{"formula": "Lu3YSb2Se2", "sg": "Cm", "xc": "r2SCAN", "mean distance from the Se site to its 6 nearest neighbours [Å]": 2.901}